{"formula": "3R-WSe₂", "case": "+1% biaxial strain in the (0001) plane", "xc": "PET-OMAD-S+D3(BJ) (machine-learned potential)", "E(ε) − E(0) [meV atom⁻¹]": 2.865, "⟨σ_∥⟩ (tension positive) [GPa]": 2.455}